NiAl(110) on YF3(111) (β-YF3 structure) by r²SCAN+rVV10 -> interface distance d_int 1.87 angstrom